First-principles data

Crystal	Symmetry	Theory	Resistivity times mean free path along worst axis [×10⁻¹⁶ Ω m²]
hexagonal Hf4C2BiS	P-6m2, hexagonal	DFT (r2SCAN)	50.6
tetragonal Ti2VB2	P4/mbm, tetragonal	DFT (r2SCAN)	30.3